First-principles data

Calculations on monoclinic ordered Zr₀.₅Ti₀.₅Te₂ [C2/m] with r²SCAN+D3(BJ) yield a ΔHf of -0.93 eV/atom.
With GGA-PBEsol, we obtain for orthorhombic Ni₂CuSn [Amm2] a ΔHf of -0.16 eV/atom.
Calculations on CdI2-type HfTe₂ with SCAN+rVV10 yield a ΔHf of -0.86 eV/atom.
With GGA-PBEsol, we obtain for In2SeS [P4/mmm] (3 + 3 superlattice) a ΔHf of -0.44 eV/atom.